Simulation summary

With DFT (r2SCAN), we obtain for a 2D sheet of TaSeS a N(E) within ~0.2 eV of E_F of 0.751 states/eV per atom.